| Formula | Symmetry | Case | Method | Volume [Å³/atom] |
|---|---|---|---|---|
| Cs2KMoBrF5 | I4mm | under biaxial strain of -1.5% in the (001) plane | GAM | 24.9 |